First-principles data

- MgCuVO4 [Cmcm]: r2SCAN magnetic moment 0.0 μB/atom
- Ge8S3Se4Te [Pm], sheared by +1.5% between the [001] and [010] axes: rev-vdW-DF2 computed energy gap 0.7 eV
- WHfSTe3, 2D form, at the lattice parameters of WMoSTe3: LDA (remark: doubtful) work function Φ 4.9 eV
- ordered Mg0.25Zn0.75O [Cm], uniaxial strain ∥ [001]: +1%: PBE+D3(BJ) CBM effective mass 0.21 mₑ